When Cu at a Σ17(530)[001] STGB of bcc Mo (Γ = 1/0.87 atoms/nm²) is calculated with r²SCAN (remark: not checked against measurements), the E(solute at its most stable site on either fracture surface) − E(solute on a substitutional site in bulk Mo) is -1.66 eV.